{"compound": "pyrite-type PtN2", "method": "HSE06", "calculated widest DOS gap near the Fermi level EF [eV]": 2.669, "calculated occupied-unoccupied gap [eV]": 2.669}
{"compound": "HgZn3S3Te", "space_group": "R3m", "system": "neutral Zn vacancy (site 2 of 3), 32-atom cell", "method": "HSE12s", "remark": "doubtful: the moment doesn't fit the electron count, so bands are partly filled on this k-mesh", "calculated widest DOS gap near the Fermi level EF [eV]": 0.694, "calculated occupied-unoccupied gap [eV]": 0.000, "total spin moment ms of the cell [Bohr magnetons]": 1, "maximum atom-resolved spin moment [Bohr magnetons]": 0.353}
{"compound": "Au3 Ca2 Sr1(110) slab", "space_group": "P4/mmm", "system": "12.9 Å film", "method": "r2SCAN", "calculated E_gap [eV]": 0.00}
{"compound": "Hf2 S1 Se5 Zr1", "space_group": "Cm", "method": "HSE06+D3(BJ)", "remark": "doubtful: it includes the strain energy of another functional's geometry", "mixing energy relative to ZrHf2Se6 and ZrHf2S6 in the P-31m structure [meV per atom]": 1.643}
{"compound": "Ca1 Cu4 Mg2(100) slab", "space_group": "I4/mmm", "system": "13.1 Å film", "method": "r2SCAN", "electron work function [eV]": 3.97}
{"compound": "Ca6 P1 Sb5", "space_group": "P31m", "method": "PBEsol", "N(E) within ~0.4 eV of EF [states/eV per atom]": 0.184, "mixing energy relative to CaP and CaSb in the P-62m structure [meV per atom]": 30.59}
{"compound": "Bi3 Se2 Te1 Y6", "space_group": "C2/m", "method": "HSE06", "calculated E_gap [eV]": 0.00}
{"compound": "Ni4 O8 Sr1", "space_group": "R-3m", "system": "Co incorporated on the Ni sublattice (Co_Ni) (site 1 of 2), 25% Co", "method": "WC", "N(E) within ~0.4 eV of EF [states/eV per atom]": 0.574, "spin polarisation near the Fermi level [%]": 37.45, "total spin moment ms of the cell [Bohr magnetons]": 0.932, "maximum atom-resolved spin moment [Bohr magnetons]": 0.240}
{"compound": "Ge2 Pb1 Se8 Sr3", "space_group": "C2", "method": "HSE06", "calculated E_gap [eV]": 2.43}
{"compound": "Y3Pd2Al7", "space_group": "R-3m", "method": "rMGGAC", "N(E) within ~0.4 eV of EF [states/eV per atom]": 0.420}
{"compound": "Co7 Ge6 Hf4", "space_group": "Im-3m", "system": "Ir incorporated on the Co sublattice (Ir_Co) (6-fold site), 1 in 14", "method": "LDA", "N(E) within ~0.4 eV of EF [states/eV per atom]": 0.499}
{"compound": "CrCo4", "space_group": "I4/m", "system": "(110) surface, 11.6 Å film", "method": "PBEsol", "remark": "doubtful", "net magnetic moment μ [Bohr magnetons per atom]": 0.80}
{"compound": "C1 N4 Si2", "space_group": "Aea2", "system": "Rh incorporated on the Si sublattice (Rh_Si), 12.5% Rh", "method": "r2SCAN", "total spin moment ms of the cell [Bohr magnetons]": 1, "maximum atom-resolved spin moment [Bohr magnetons]": 0.387}
{"compound": "BiIn2SbTe6", "system": "neutral In-on-Te antisite (site 4 of 6) in a sheet, 20-atom cell, from the pure elements", "method": "r2SCAN", "E_form [eV]": 1.60}
{"compound": "Pd2 Ti1", "space_group": "C2/m", "method": "optPBE-vdW", "N(E) within ~0.4 eV of EF [states/eV per atom]": 0.632}
{"compound": "NiAs-type TiSe", "space_group": "P6_3/mmc", "method": "mBEEF", "N(E) within ~0.4 eV of EF [states/eV per atom]": 0.663}